Computed values

gaseous AuS, name: gold monosulfide | binary-encounter-Bethe (BEB) theory on Hartree-Fock orbitals with an ωB97M-V threshold (remark: not checked against measurements; Hartree-Fock's electronic state may differ from DFT's) | total electron-impact ionization cross section at 70 eV: 9.53 Å² | total electron-impact ionization cross section at 100 eV: 9.18 Å² | total electron-impact ionization cross section at 200 eV: 7.29 Å² | total electron-impact ionization cross section at 500 eV: 4.32 Å² | total electron-impact ionization cross section at 1000 eV: 2.63 Å²
gaseous AlF(NH2)2, name: diamidofluoroaluminium | binary-encounter-Bethe (BEB) theory on Hartree-Fock orbitals with an ωB97M-V threshold (remark: not checked against measurements) | total electron-impact ionization cross section at 70 eV: 8.22 Å² | total electron-impact ionization cross section at 100 eV: 8.24 Å² | total electron-impact ionization cross section at 200 eV: 6.83 Å² | total electron-impact ionization cross section at 500 eV: 4.16 Å² | total electron-impact ionization cross section at 1000 eV: 2.56 Å²
gaseous SnH2Et2, name: diethyldihydridotin | binary-encounter-Bethe (BEB) theory on Hartree-Fock orbitals with an ωB97M-V threshold (remark: not checked against measurements) | total electron-impact ionization cross section at 70 eV: 15.9 Å² | total electron-impact ionization cross section at 100 eV: 15.1 Å² | total electron-impact ionization cross section at 200 eV: 11.7 Å² | total electron-impact ionization cross section at 500 eV: 6.66 Å² | total electron-impact ionization cross section at 1000 eV: 4.00 Å²
gaseous Ga(vinyl), name: vinylgallium | binary-encounter-Bethe (BEB) theory on Hartree-Fock orbitals with an ωB97M-V threshold (remark: not checked against measurements) | total electron-impact ionization cross section at 70 eV: 8.55 Å² | total electron-impact ionization cross section at 100 eV: 8.15 Å² | total electron-impact ionization cross section at 200 eV: 6.42 Å² | total electron-impact ionization cross section at 500 eV: 3.88 Å² | total electron-impact ionization cross section at 1000 eV: 2.42 Å²
gaseous dioxane, name: 1,4-dioxane | binary-encounter-Bethe (BEB) theory on Hartree-Fock orbitals with an ωB97M-V threshold (remark: not checked against measurements) | total electron-impact ionization cross section at 70 eV: 12.2 Å² | total electron-impact ionization cross section at 100 eV: 12.3 Å² | total electron-impact ionization cross section at 200 eV: 10.2 Å² | total electron-impact ionization cross section at 500 eV: 6.19 Å² | total electron-impact ionization cross section at 1000 eV: 3.80 Å²
gaseous TiMe4, name: tetramethyltitanium | binary-encounter-Bethe (BEB) theory on Hartree-Fock orbitals with an ωB97M-V threshold (remark: not checked against measurements; Hartree-Fock's electronic state may differ from DFT's) | total electron-impact ionization cross section at 70 eV: 16.6 Å² | total electron-impact ionization cross section at 100 eV: 16.0 Å² | total electron-impact ionization cross section at 200 eV: 12.6 Å² | total electron-impact ionization cross section at 500 eV: 7.34 Å² | total electron-impact ionization cross section at 1000 eV: 4.44 Å²
gaseous Ge(OMe)2, name: dimethoxogermanium | binary-encounter-Bethe (BEB) theory on Hartree-Fock orbitals with an ωB97M-V threshold (remark: not checked against measurements) | total electron-impact ionization cross section at 70 eV: 11.5 Å² | total electron-impact ionization cross section at 100 eV: 11.4 Å² | total electron-impact ionization cross section at 200 eV: 9.28 Å² | total electron-impact ionization cross section at 500 eV: 5.55 Å² | total electron-impact ionization cross section at 1000 eV: 3.38 Å²
gaseous Ti(SH)4, name: tetrakis(sulfanyl)titanium | binary-encounter-Bethe (BEB) theory on Hartree-Fock orbitals with an ωB97M-V threshold (remark: not checked against measurements; Hartree-Fock's electronic state may differ from DFT's) | total electron-impact ionization cross section at 70 eV: 18.5 Å² | total electron-impact ionization cross section at 100 eV: 17.5 Å² | total electron-impact ionization cross section at 200 eV: 13.3 Å² | total electron-impact ionization cross section at 500 eV: 7.54 Å² | total electron-impact ionization cross section at 1000 eV: 4.51 Å²
gaseous InFI, name: fluoroiodoindium | binary-encounter-Bethe (BEB) theory on Hartree-Fock orbitals with an ωB97M-V threshold (remark: not checked against measurements) | total electron-impact ionization cross section at 70 eV: 9.57 Å² | total electron-impact ionization cross section at 100 eV: 9.23 Å² | total electron-impact ionization cross section at 200 eV: 7.42 Å² | total electron-impact ionization cross section at 500 eV: 4.51 Å² | total electron-impact ionization cross section at 1000 eV: 2.79 Å²
gaseous GaF(NH2), name: amidofluorogallium | binary-encounter-Bethe (BEB) theory on Hartree-Fock orbitals with an ωB97M-V threshold (remark: not checked against measurements) | total electron-impact ionization cross section at 70 eV: 6.04 Å² | total electron-impact ionization cross section at 100 eV: 6.17 Å² | total electron-impact ionization cross section at 200 eV: 5.37 Å² | total electron-impact ionization cross section at 500 eV: 3.52 Å² | total electron-impact ionization cross section at 1000 eV: 2.26 Å²
gaseous Ta(iPr)Cl4, name: tetrachloro(isopropyl)tantalum | binary-encounter-Bethe (BEB) theory on Hartree-Fock orbitals with an ωB97M-V threshold (remark: not checked against measurements; Hartree-Fock's electronic state may differ from DFT's) | total electron-impact ionization cross section at 70 eV: 23.3 Å² | total electron-impact ionization cross section at 100 eV: 22.7 Å² | total electron-impact ionization cross section at 200 eV: 17.8 Å² | total electron-impact ionization cross section at 500 eV: 10.4 Å² | total electron-impact ionization cross section at 1000 eV: 6.27 Å²
gaseous SnHF, name: fluorohydridotin | binary-encounter-Bethe (BEB) theory on Hartree-Fock orbitals with an ωB97M-V threshold (remark: not checked against measurements) | total electron-impact ionization cross section at 70 eV: 5.18 Å² | total electron-impact ionization cross section at 100 eV: 4.98 Å² | total electron-impact ionization cross section at 200 eV: 3.94 Å² | total electron-impact ionization cross section at 500 eV: 2.33 Å² | total electron-impact ionization cross section at 1000 eV: 1.42 Å²
gaseous GeH2, name: germylene | binary-encounter-Bethe (BEB) theory on Hartree-Fock orbitals with an ωB97M-V threshold (remark: not checked against measurements) | total electron-impact ionization cross section at 70 eV: 4.87 Å² | total electron-impact ionization cross section at 100 eV: 4.38 Å² | total electron-impact ionization cross section at 200 eV: 3.10 Å² | total electron-impact ionization cross section at 500 eV: 1.67 Å² | total electron-impact ionization cross section at 1000 eV: 0.977 Å²
gaseous RuF2(NH2), name: amidodifluororuthenium | binary-encounter-Bethe (BEB) theory on Hartree-Fock orbitals with an ωB97M-V threshold (remark: not checked against measurements; Hartree-Fock's electronic state may differ from DFT's; a ground state's spin is unsure) | total electron-impact ionization cross section at 70 eV: 8.30 Å² | total electron-impact ionization cross section at 100 eV: 8.68 Å² | total electron-impact ionization cross section at 200 eV: 7.70 Å² | total electron-impact ionization cross section at 500 eV: 4.96 Å² | total electron-impact ionization cross section at 1000 eV: 3.13 Å²
gaseous CaI2, name: calcium diiodide | binary-encounter-Bethe (BEB) theory on Hartree-Fock orbitals with an ωB97M-V threshold (remark: not checked against measurements) | total electron-impact ionization cross section at 70 eV: 14.4 Å² | total electron-impact ionization cross section at 100 eV: 12.8 Å² | total electron-impact ionization cross section at 200 eV: 9.00 Å² | total electron-impact ionization cross section at 500 eV: 4.81 Å² | total electron-impact ionization cross section at 1000 eV: 2.80 Å²
gaseous CdO, name: cadmium monoxide | binary-encounter-Bethe (BEB) theory on Hartree-Fock orbitals with an ωB97M-V threshold (remark: not checked against measurements; spin-contaminated) | total electron-impact ionization cross section at 70 eV: 5.56 Å² | total electron-impact ionization cross section at 100 eV: 5.62 Å² | total electron-impact ionization cross section at 200 eV: 4.87 Å² | total electron-impact ionization cross section at 500 eV: 3.12 Å² | total electron-impact ionization cross section at 1000 eV: 1.97 Å²
gaseous OsOCl3, name: trichlorooxoosmium | binary-encounter-Bethe (BEB) theory on Hartree-Fock orbitals with an ωB97M-V threshold (remark: not checked against measurements; Hartree-Fock's electronic state may differ from DFT's) | total electron-impact ionization cross section at 70 eV: 13.8 Å² | total electron-impact ionization cross section at 100 eV: 13.6 Å² | total electron-impact ionization cross section at 200 eV: 11.1 Å² | total electron-impact ionization cross section at 500 eV: 6.59 Å² | total electron-impact ionization cross section at 1000 eV: 4.02 Å²
gaseous B(allyl)Cl2, name: (allyl)dichloroborane | binary-encounter-Bethe (BEB) theory on Hartree-Fock orbitals with an ωB97M-V threshold (remark: not checked against measurements) | total electron-impact ionization cross section at 70 eV: 14.6 Å² | total electron-impact ionization cross section at 100 eV: 14.2 Å² | total electron-impact ionization cross section at 200 eV: 11.1 Å² | total electron-impact ionization cross section at 500 eV: 6.47 Å² | total electron-impact ionization cross section at 1000 eV: 3.90 Å²
gaseous LaH3, name: lanthanum trihydride | binary-encounter-Bethe (BEB) theory on Hartree-Fock orbitals with an ωB97M-V threshold (remark: not checked against measurements; Hartree-Fock's electronic state may differ from DFT's) | total electron-impact ionization cross section at 70 eV: 8.07 Å² | total electron-impact ionization cross section at 100 eV: 7.35 Å² | total electron-impact ionization cross section at 200 eV: 5.35 Å² | total electron-impact ionization cross section at 500 eV: 2.95 Å² | total electron-impact ionization cross section at 1000 eV: 1.74 Å²
gaseous AlMe2(OiPr), name: isopropoxodimethylaluminium (DMAI) | binary-encounter-Bethe (BEB) theory on Hartree-Fock orbitals with an ωB97M-V threshold (remark: not checked against measurements) | total electron-impact ionization cross section at 70 eV: 18.0 Å² | total electron-impact ionization cross section at 100 eV: 17.6 Å² | total electron-impact ionization cross section at 200 eV: 14.0 Å² | total electron-impact ionization cross section at 500 eV: 8.18 Å² | total electron-impact ionization cross section at 1000 eV: 4.95 Å²
gaseous SiClI2, name: chlorodiiodosilyl radical | binary-encounter-Bethe (BEB) theory on Hartree-Fock orbitals with an ωB97M-V threshold (remark: not checked against measurements) | total electron-impact ionization cross section at 70 eV: 15.9 Å² | total electron-impact ionization cross section at 100 eV: 14.7 Å² | total electron-impact ionization cross section at 200 eV: 10.7 Å² | total electron-impact ionization cross section at 500 eV: 5.91 Å² | total electron-impact ionization cross section at 1000 eV: 3.49 Å²
gaseous ZnCl(OtBu), name: (tert-butoxo)chlorozinc | binary-encounter-Bethe (BEB) theory on Hartree-Fock orbitals with an ωB97M-V threshold (remark: not checked against measurements) | total electron-impact ionization cross section at 70 eV: 17.1 Å² | total electron-impact ionization cross section at 100 eV: 17.0 Å² | total electron-impact ionization cross section at 200 eV: 14.0 Å² | total electron-impact ionization cross section at 500 eV: 8.58 Å² | total electron-impact ionization cross section at 1000 eV: 5.33 Å²
gaseous PCl2(NEt2), name: dichloro(diethylamino)phosphine | binary-encounter-Bethe (BEB) theory on Hartree-Fock orbitals with an ωB97M-V threshold (remark: not checked against measurements) | total electron-impact ionization cross section at 70 eV: 21.5 Å² | total electron-impact ionization cross section at 100 eV: 20.9 Å² | total electron-impact ionization cross section at 200 eV: 16.4 Å² | total electron-impact ionization cross section at 500 eV: 9.54 Å² | total electron-impact ionization cross section at 1000 eV: 5.75 Å²
gaseous PH2(NMe2), name: (dimethylamino)phosphine | binary-encounter-Bethe (BEB) theory on Hartree-Fock orbitals with an ωB97M-V threshold (remark: not checked against measurements) | total electron-impact ionization cross section at 70 eV: 11.9 Å² | total electron-impact ionization cross section at 100 eV: 11.5 Å² | total electron-impact ionization cross section at 200 eV: 8.99 Å² | total electron-impact ionization cross section at 500 eV: 5.20 Å² | total electron-impact ionization cross section at 1000 eV: 3.13 Å²
gaseous YBr2(NH2), name: amidodibromoyttrium | binary-encounter-Bethe (BEB) theory on Hartree-Fock orbitals with an ωB97M-V threshold (remark: not checked against measurements; Hartree-Fock's electronic state may differ from DFT's) | total electron-impact ionization cross section at 70 eV: 14.7 Å² | total electron-impact ionization cross section at 100 eV: 13.9 Å² | total electron-impact ionization cross section at 200 eV: 10.6 Å² | total electron-impact ionization cross section at 500 eV: 6.07 Å² | total electron-impact ionization cross section at 1000 eV: 3.63 Å²
gaseous SiH(OSiH3), name: hydrido(siloxo)silicon | binary-encounter-Bethe (BEB) theory on Hartree-Fock orbitals with an ωB97M-V threshold (remark: not checked against measurements) | total electron-impact ionization cross section at 70 eV: 8.99 Å² | total electron-impact ionization cross section at 100 eV: 8.55 Å² | total electron-impact ionization cross section at 200 eV: 6.56 Å² | total electron-impact ionization cross section at 500 eV: 3.75 Å² | total electron-impact ionization cross section at 1000 eV: 2.25 Å²
gaseous MoCl2(NMe2), name: dichloro(dimethylamido)molybdenum | binary-encounter-Bethe (BEB) theory on Hartree-Fock orbitals with an ωB97M-V threshold (remark: not checked against measurements; Hartree-Fock's electronic state may differ from DFT's) | total electron-impact ionization cross section at 70 eV: 17.9 Å² | total electron-impact ionization cross section at 100 eV: 17.4 Å² | total electron-impact ionization cross section at 200 eV: 13.9 Å² | total electron-impact ionization cross section at 500 eV: 8.13 Å² | total electron-impact ionization cross section at 1000 eV: 4.93 Å²
gaseous Ru(OH)3, name: trihydroxoruthenium | binary-encounter-Bethe (BEB) theory on Hartree-Fock orbitals with an ωB97M-V threshold (remark: not checked against measurements; Hartree-Fock's electronic state may differ from DFT's) | total electron-impact ionization cross section at 70 eV: 9.59 Å² | total electron-impact ionization cross section at 100 eV: 9.86 Å² | total electron-impact ionization cross section at 200 eV: 8.53 Å² | total electron-impact ionization cross section at 500 eV: 5.38 Å² | total electron-impact ionization cross section at 1000 eV: 3.36 Å²
gaseous Se(SiH3)Cl, name: chloro(silyl)selenium | binary-encounter-Bethe (BEB) theory on Hartree-Fock orbitals with an ωB97M-V threshold (remark: not checked against measurements) | total electron-impact ionization cross section at 70 eV: 11.4 Å² | total electron-impact ionization cross section at 100 eV: 10.7 Å² | total electron-impact ionization cross section at 200 eV: 7.97 Å² | total electron-impact ionization cross section at 500 eV: 4.44 Å² | total electron-impact ionization cross section at 1000 eV: 2.64 Å²
gaseous GeH3(OtBu), name: (tert-butoxy)germane | binary-encounter-Bethe (BEB) theory on Hartree-Fock orbitals with an ωB97M-V threshold (remark: not checked against measurements) | total electron-impact ionization cross section at 70 eV: 16.0 Å² | total electron-impact ionization cross section at 100 eV: 15.7 Å² | total electron-impact ionization cross section at 200 eV: 12.5 Å² | total electron-impact ionization cross section at 500 eV: 7.31 Å² | total electron-impact ionization cross section at 1000 eV: 4.42 Å²
gaseous SiCl3(NHMe), name: trichloro(methylamino)silane | binary-encounter-Bethe (BEB) theory on Hartree-Fock orbitals with an ωB97M-V threshold (remark: not checked against measurements) | total electron-impact ionization cross section at 70 eV: 16.2 Å² | total electron-impact ionization cross section at 100 eV: 15.8 Å² | total electron-impact ionization cross section at 200 eV: 12.4 Å² | total electron-impact ionization cross section at 500 eV: 7.17 Å² | total electron-impact ionization cross section at 1000 eV: 4.32 Å²
gaseous BiCl2, name: bismuth dichloride | binary-encounter-Bethe (BEB) theory on Hartree-Fock orbitals with an ωB97M-V threshold (remark: not checked against measurements) | total electron-impact ionization cross section at 70 eV: 10.8 Å² | total electron-impact ionization cross section at 100 eV: 10.1 Å² | total electron-impact ionization cross section at 200 eV: 7.58 Å² | total electron-impact ionization cross section at 500 eV: 4.24 Å² | total electron-impact ionization cross section at 1000 eV: 2.52 Å²